## O vacancy with added S near the amorphous HfO2/amorphous Al2O3 interface, 0.1 Å into the amorphous Al2O3 from interface 1
HSE06 results
remark: one site in one model; the passivant doesn't stay bonded at the defect; its depth differs with its charge; this method missed its lab check
isotropic S-33 hyperfine coupling of the atom with the most spin (charge state +5): 50.3 MHz

## combined attack of HF and H3O⁺ in water that cleaves the Ti–N bond of the oxidized titanium nitride surface model Ti(OH)3-NH2, 3 further explicit waters, etchant at 1 mol/L, its parts already together, an alternative to the lowest path found, a path on which the metal first binds the new group
PBE0-D3(BJ)/SMD//B3LYP-D4 results
remark: this method missed its lab check; the metal has fewer neighbors than in many solids, so may react far more easily than its film; the metal may hold too few waters; ωB97M-V's barriers on metals are below measured ones
Gibbs energy barrier at 25 °C (largest rise from the reactants or any minimum reached first): 39.9 kJ/mol

## Rh(100) slab with adsorbed atomic B
optB88-vdW//rev-vdW-DF2 results
remark: the same calculation in rev-vdW-DF2 missed its lab check
formation energy (against BH3(g) and H2(g)): -2.10 eV

## α-SiO2 (cristobalite) (101) functionalized with 4.9 NH2 groups per nm², etch step (*O)3SiF + HF(g) + H2O(g) → (*O)2SiF2 + *OH + H2O(g) (HF breaking the Si-O back bond, with H2O as the proton's relay), 1.63 nm² cell
HSE06-D3(BJ)//r2SCAN+rVV10 with a ωB97M-V cluster correction results
remark: r2SCAN+rVV10 missed its lab check on barriers; the surface is metastable, as it has a lower form
transition-state energy (relative to the separated reactants): 0.21 eV
reverse barrier (from the adsorbed products): 0.55 eV